* bare Mo(110) slab, Si atom (bonded to 2 H and 2 N, and to 4 Mo of the surface) of intact adsorbed SiH2(NHtBu)2, at a coverage of 0.65/nm²: r2SCAN+rVV10 (remark: at best metastable, as a reacted form is lower) Si-H bond distance 1.68 angstrom, Si-N bond distance 1.80 angstrom, shortest adsorbate–surface Si–Mo distance 2.49 angstrom, longest adsorbate–surface Si–Mo bond 2.88 angstrom, height h above the top non-H atom of the adsorbate-free slab 1.9 angstrom
* a-Al2O3 with F coverage of 7.2 nm⁻², Si atom (bonded to H and 3 C) of intact adsorbed SiHMe3, at a coverage of 0.90/nm²: r2SCAN+rVV10 (remark: one small patch, and a learned potential made the glass; the surface is metastable, as it has a lower form) Si-H bond distance 1.54 angstrom, smallest bonded Si–C distance 1.85 angstrom, longest Si-C bond distance 1.86 angstrom, height h above the top non-H atom of the adsorbate-free slab 1.2 angstrom
* hydroxylated wurtzite ZnO(10-10), with 3.0 terminal OH, 3.0 bridging OH and 3.0 H2O per nm² of surface, Si atom (in ClH2Si; bonded to 2 H and Cl, and to O of the surface) of the adsorbed product of the step O-H* + SiH2Cl2 → O-SiH2Cl* + HCl, at a coverage of 0.75/nm²: r2SCAN+rVV10 (remark: the product may have lower forms) Si-H bond distance 1.48 angstrom, Si-Cl bond distance 2.08 angstrom, d(Si–O_surf) 1.61 angstrom, height h above the top non-H atom of the adsorbate-free slab 1.5 angstrom
* AlN(10-10) surface with every topmost Al capped by one NH2 and every topmost N by one H, Si atom (bonded to 2 H and 2 Cl, and to 2 N of the surface) of intact adsorbed SiH2Cl2, at a coverage of 1.08/nm²: r2SCAN+rVV10 (remark: partly dissociated, with a bond stretched by over 18%) Si-H bond distance 1.47 angstrom, smallest bonded Si–Cl distance 2.35 angstrom, longest Si-Cl bond distance 2.44 angstrom, d(Si–N_surf) 1.92 angstrom, height h above the top non-H atom of the adsorbate-free slab 0.9 angstrom